Computed values

* cubic Y2O3 [Ia-3], Zr on Y's site next to interstitial O, charge -1, on the Y site with 6 O at 2.25 to 2.33 Å, atom: Zr with 7 O at 2.06 to 2.48 Å, part of the defect: HSE06 ΔSCF on r2SCAN geometries (remark: such values missed their lab check, which had only other elements) Zr 3d core-level shift with respect to Zr_Y in the +1 charge state -0.66 eV
* IrF₆ adsorbed on Ir(111) already carrying 5.8 CO adsorbates per square nanometre, 1.03 nm² of surface per periodic cell: rev-vdW-DF2 (remark: this method missed its lab check on clean surfaces) adsorption energy E_ads (negative = bound) -2.28 eV
* hydroxylated α-Al₂O₃ substrate, (0001) face, bridging OH site density 15.3 nm⁻², reaction O-AlBr2* + H2O → O-AlBr(OH)* + HBr (co-reactant's ligand exchange; following O-H* + AlBr3 → O-AlBr2* + HBr; the grafted Al is bonded to one O and two OH of the surface), cell cross-section 1.37 nm² parallel to the surface: HSE06-D3(BJ)//r2SCAN+rVV10 (remark: r2SCAN+rVV10 missed its lab check on barriers; a lower path may exist; other bonds change too; the saddle may be that of another motion) overall reaction barrier, maximum energy rise from any state to a subsequent state, including product desorption 1.12 eV
* amorphous In-Ga oxide (In:Ga = 3:1), In atom (with a share of the trapped electrons; neighbours O at 2.12, 2.15, 2.18, 2.22 and 2.61 Å; nearest metal Ga at 2.61 Å; 3.73 Å from the defect) at interstitial H (charge -1; as a hydroxyl; nearest metals Ga at 2.3 Å, In at 2.4 Å, Ga at 2.6 Å, In at 2.6 Å and In at 3.4 Å): r2SCAN (remark: such values missed their lab check, which had only other elements; a learned potential made the glass; it may ionize in a larger cell; metals trap two of the electrons, and in HSE06 such forms are almost never as stable as charge +1) quadrupole coupling constant C_Q of ¹¹⁵In 289 MHz, η (EFG) 0.81
* Ga-Zn-O in the amorphous phase (Ga:Zn at. ratio 1:1), O atom (bonded to 3 Ga and 1 Zn at 1.90 to 2.12 Å), non-defective cell, melt-quench realization 4: LAK on r2SCAN geometries (remark: such values missed their lab check; a learned potential made the glass) ¹⁷O NMR quadrupolar coupling parameter C_Q 3.00 MHz
* zinc blende gallium monoarsenide [F-43m], complex of a Si-for-As substitution and a Ga vacancy, charge -1, spin 1/2, about Cs symmetry, nucleus: Ga with 4 As at 2.45 to 2.47 Å, 2.46 Å from the atom with the most spin: r2SCAN on HSE06 geometries (remark: this charge is never the stable one) site spin magnetisation (Voronoi-cell integration) 0.010 electrons
* hydroxylated monoclinic ZrO2(001), with 7.5 bridging OH per nm², after replacing 5.6 OH per nm² by Br, 1.07 nm² cell: r2SCAN+rVV10 shift of the vacuum level from the unmodified surface, relative to the potential deep in the slab 1.53 eV
* SnO₂:Se (P42/mnm, 3.12% of the O sublattice, [Se] = 1.7×10²¹ cm⁻³), supercell with periodic neutral dopants, lattice constants from r2SCAN for the undoped host, m site, no spin-orbit: TASK on r2SCAN geometries (remark: not checked against measurements; another form is close in energy, and other methods may prefer it) number of delocalized host-band carriers per dopant atom 0.00
* monoclinic tungstic oxide (WO₃) [P2₁/c], Se-for-O substitution, Wyckoff site 4e with 2 W neighbors at an average distance of 1.97 Å, under the growth conditions most favorable to the defect, Δμ_Se = 0 eV and Δμ_O = -2.3 eV relative to the elemental phases: r2SCAN with HSE06 band edges (remark: a lower state may be missing; not converged with the cell's size; not checked against measurements) defect formation energy of the +3 charge state for EF at the valence band edge -4.25 eV, defect formation energy of the +2 charge state for EF at the valence band edge -2.69 eV
* amorphous mixed oxide of indium, gallium and zinc in the atomic proportions 1:2:1, O atom (bonded to 1 In and 2 Ga at 1.84 to 2.06 Å), non-defective cell, melt-quench realization 8: LAK on r2SCAN geometries (remark: such values missed their lab check; a learned potential made the glass) ¹⁷O NMR quadrupolar coupling parameter C_Q 4.65 MHz
* α-cristobalite SiO₂(101) slab bearing 4.9 single silanols (≡Si-OH) per square nanometer of surface, band of the Si-O stretch of O bonded to Hf and Si (mixed with the Hf-O stretch of O bonded to Hf and Si; one mode per cell) at the reacting site after the step O-Hf(OMe)3* + H2O → O-Hf(OH)(OMe)2* + MeOH (earlier: Hf(OMe)4 monomer binds at O-H and loses OMe as MeOH), cell covering 1.6 square nanometres: rev-vdW-DF2 (remark: such values missed their lab check in r2SCAN+rVV10; the product may have lower forms) ν̃_harm 1009 cm-1
* a free-standing (001) film of 6 cation layers cut from monoclinic (P21/c) Hf0.5Zr0.5O2, Hf and Zr in alternate planes, with 1 × (3 O replaced by 2 N) on each face per 27 Å² cell: r2SCAN+rVV10 (remark: not checked against measurements) surface stress along the 5.11 Å cell edge (tensile positive) -0.22 N/m, surface stress component perpendicular to the 5.11 Å axis (positive in tension) 5.09 N/m, magnitude of the surface stress fxy (x along the 5.11 Å cell edge) 4.52 N/m
* Mo(N(CH₃)₂)4 adsorbed on Mo(321) precovered with 7.2 C per nm², 1.67 nm² of surface per periodic cell: optB88-vdW//rev-vdW-DF2 (remark: the same calculation in rev-vdW-DF2 missed its lab check on clean surfaces; the surface itself rearranges; an adsorbed state may be short-lived) adsorption energy E_ads (negative = bound) -4.65 eV
* Ru(0001)/Ti(0001) coincidence interface with a solute Zn atom, solute coverage 1 atom per 1.01 nm², 16:13 coincidence cell, 13.9° rotation, Ti strained 2.2% and 2.2%: PBEsol (remark: the same calculation in r2SCAN missed its lab check; an idealized interface, with no sites tried inside the Ti; the conductor would break within itself first) change in ideal work of separation per segregant atom, Rice-Wang thermodynamic model, segregant on the Ru fracture surface (negative if embrittling) -0.74 eV
* O diffusion along the Σ19 (116)[1-10] symmetric tilt grain boundary in bcc W: PBEsol (remark: the same calculation in r2SCAN missed its lab check) E_segr vs the solute in its ground-state site in bulk W (<0 = bound) -3.42 eV
* α-TeO2 [P41212], interstitial C: DD-RSH-CAM (remark: this charge state isn't settled) nearest-neighbour C–O distance, charge state +1 1.25 Å
* gas-phase dissociative ionization e⁻ + AlMe3(NMe3) → AlMe2(NMe3)⁺ + CH3 + 2 e⁻: CCSD(T)//ωB97X-D3(BJ) (remark: not checked against measurements) thermodynamic energy threshold E_thr at 0 K 8.37 eV
* the reactant complex of the gas-phase ligand exchange GaH2F + AlH3 → GaH3 + AlH2F, singlet: ωB97X-D3(BJ) Ga–F distance (bond broken in the reaction) 1.76 Å, Ga-F Mayer bond order (bond broken by the reaction) 0.95, Al–H distance (bond broken in the reaction) 1.75 Å, Al-H Mayer bond order (bond broken by the reaction) 0.47, r(Ga–H) for the bond made in the reaction 1.73 Å, Ga-H MBO (bond formed on reaction) 0.47
* Ga-Zn-O in the amorphous phase (Ga:Zn at. ratio 1:2), O atom (neighbours Ga at 1.85 Å (which has 4 O), Zn at 2.02 Å (4 O), Zn at 2.07 Å (4 O), Zn at 2.15 Å (5 O)), non-defective cell, melt-quench realization 3, spectrum broadened by 1 eV, photon energies calibrated using the experimental ZnO peak: r2SCAN with half a core hole (remark: not checked against measurements; a learned potential made the glass) σ_peak (O K-edge absorption, 1st of 2 peaks) 1.43 Mb, peak absorption cross section at the oxygen K edge (2nd peak out of 2) 0.56 Mb
* HfF₄(100) surface with one added formula unit of HfF₄, reaction Hf(C2H5)3* + F* + C2H6(g) → Hf(C2H5)4* + HF(g) at the added Hf atom (originally bonded to 6 F), simulation cell with a 1.52 nm² cross-section parallel to the surface: r2SCAN+rVV10 (remark: not checked against measurements) ΔE of ligand uptake 3.14 eV
* Ga-Zn-O in the amorphous phase (Ga:Zn at. ratio 5:1), O atom (bonded to 3 Ga; 3.18 Å from the defect) at interstitial H (charge +1; as a hydroxyl; nearest metals Ga at 2.4 Å, Zn at 2.5 Å, Ga at 3.0 Å, Ga at 3.1 Å and Ga at 3.2 Å): r2SCAN (remark: such values missed their lab check; a learned potential made the glass) ¹⁷O NMR quadrupolar coupling parameter C_Q 5.48 MHz, η (EFG) 0.14
* TaN(100) (cubic, clean, distorted), N atom (bonded to 2 C and Si) of intact adsorbed SiH3(NiPr2), adsorption density 0.65 nm⁻²: r2SCAN on r2SCAN+rVV10 geometries (remark: the thin slab distorts; the surface is metastable, as it has a lower form; at best metastable, as a reacted form is lower) ground-state q_Bader(N) -1.51 e
* rutile TiO2 [P42/mnm], Cr on Ti's site, net spin 0 μB at charge +2 and 1 μB at charge +1: r2SCAN (remark: a lower electronic state was found; depends on the cell's size; the host also self-traps holes; such barriers missed their lab check, and real ones can be far lower) classical hole capture barrier at charge +1 from the configuration coordinate diagram 0.13 eV, hole capture barrier from Marcus theory (initial charge state +1) 0.11 eV
* amorphous mixed oxide of indium, gallium and zinc in the atomic proportions 1:1:4, In atom (with a share of the trapped electrons; neighbours O at 2.08 and 2.13 Å; nearest metal Zn at 2.86 Å; 3.28 Å from the defect) at interstitial H (charge -1; as a hydroxyl; nearest metals Ga at 2.5 Å, Zn at 2.6 Å, Zn at 2.6 Å, Zn at 2.9 Å and Ga at 2.9 Å): r2SCAN (remark: such values missed their lab check, which had only other elements; a learned potential made the glass; it may ionize in a larger cell; metals trap two of the electrons, and in HSE06 such forms are almost never as stable as charge +1) quadrupole coupling constant C_Q of ¹¹⁵In 500 MHz, η (EFG) 0.50